| formula | space group | case | functional | remark | work function Φ [eV] |
|---|---|---|---|---|---|
| Pt$_{3}$AuZn$_{4}$ (110) | P4/mmm, no. 123 | 6.0 Å thick film | DFT (PBEsol) | - | 4.80 |
| LaYFe2CGe2 | Cm | (010) surface, 10.0 Å film | DFT (PBEsol) | - | 3.95 |
| NbAu$_{4}$ (101) | I4/mmm, no. 139 | 5.7 Å thick film | r2SCAN meta-GGA | - | 4.72 |
| AgSn$_{4}$Se$_{5}$ (110) | I4/m, no. 87 | 6.5 Å thick film | PBEsol+D3 | - | 4.29 |
| L12 AgCu3 | Pm-3m | (111) surface, 8.6 Å film | DFT-LDA | - | 5.06 |
| Hf$_{6}$MnZn$_{5}$ (001) | Immm, no. 71 | 13.7 Å thick film | DFT (PBEsol) | - | 4.39 |
| Sc$_{2}$BiO$_{2}$ (101) | I4/mmm, no. 139 | 7.0 Å thick film | r2SCAN meta-GGA | doubtful: the k-mesh, or the interpolation on it, may be too coarse | 2.99 |
| Mn3Ga2Al2 | C2/m | (100) surface, 12.1 Å film | r2SCAN meta-GGA | - | 4.58 |
| FeCoPtNi (100) | I$\bar{4}$m2, no. 119 | 3.7 Å thick film | DFT (PBEsol) | - | 4.95 |
| La$_{3}$FeAu (010) | C2/m, no. 12 | 5.7 Å thick film | WC | - | 1.87 |
| Ir6Al2B | - | (111) film, about 9 Å thick (on the ordered crystal's own axes), with In for the outermost Al | MS-PBEl | - | 5.05 |
| CaGa3Al | I4mm | (100) surface, 13.0 Å film | r2SCAN meta-GGA | - | 3.95 |